First-principles data

Zr4Ir4Si3Ge [Pm] was studied in DFT-HSE06, where its D(E) averaged from about 0.4 eV below to about 0.4 eV above E_F equals 0.419 states/eV per atom.